First-principles data

GaLa2Ni2 (No. 15), zinc substitutional on gallium, sublattice concentration 1/6 by PET-OMat-S (machine-learned potential) → substitution energy 0.58 eV
chalcopyrite As2SnZn (No. 122), tantalum substitutional on zinc, sublattice concentration 1/8 by PBEsol → substitution energy 2.20 eV
AlLaO6W (No. 149), cerium substitutional on lanthanum, sublattice concentration 1/6 by TM → substitution energy 0.42 eV
NiV3 (No. 223), titanium substitutional on nickel, sublattice concentration 1/8 by vdW-DF-cx (remark: doubtful: it includes the strain energy of another functional's geometry) → substitution energy 1.02 eV
corundum-type In2S3, silver substitutional on indium, sublattice concentration 1/16 by LDA (remark: doubtful: it includes the strain energy of another functional's geometry) → substitution energy 2.75 eV
GeSi4Sn (No. 6), gallium substitutional on silicon (site 4 of 8), sublattice concentration 1/16 by HSE06 (remark: doubtful: it includes the strain energy of another functional's geometry) → substitution energy 0.04 eV
A15 AuTa3, titanium substitutional on gold, sublattice concentration 1/8 by optB88-vdW (remark: doubtful: it includes the strain energy of another functional's geometry) → substitution energy -0.45 eV
AgAlSTe (No. 24), bromine substitutional on tellurium, sublattice concentration 1/8 by r2SCAN-L (remark: doubtful: it includes the strain energy of another functional's geometry) → substitution energy 0.76 eV
Cd3HgZn4Te8 (R3m), Ga substituting for Zn (site 2 of 4), 1 in 12 by PBEsol (remark: doubtful: it relaxed to a cell whose proportions differ from the given one's by over 8%) → substitution energy 0.90 eV
Ga4Ni3RhY2 (No. 21), cobalt substitutional on nickel (4-fold site), sublattice concentration 1/9 by SevenNet-l3i5 (machine-learned potential) → substitution energy 0.28 eV
Na3AlAs2 (Ibam), Se substituting for As, 1 in 16 by r2SCAN+rVV10 (remark: doubtful: it includes the strain energy of another functional's geometry) → substitution energy -0.09 eV
Ni3Si (Pm-3m), Cr substituting for Si, 1 in 8 by PBEsol → substitution energy 2.40 eV
C6NbTa2W3 (No. 8), molybdenum substitutional on tungsten (site 2 of 3), sublattice concentration 1/6 by rSCAN (remark: doubtful: it includes the strain energy of another functional's geometry) → substitution energy -0.04 eV
As2In7P5 (No. 119), magnesium substitutional on indium (site 2 of 4), sublattice concentration 1/14 by PBEsol (remark: doubtful) → substitution energy 0.15 eV
HfS2Se2Ti (No. 156), arsenic substitutional on sulfur (site 2 of 4), sublattice concentration 1/12 by PET-OMat-S+D3(BJ) (machine-learned potential) → substitution energy 2.63 eV
As4Ba2Fe2OTi2 (No. 69), phosphorus substitutional on arsenic (next to 4 Ti), sublattice concentration 1/12 by r2SCAN → substitution energy -0.10 eV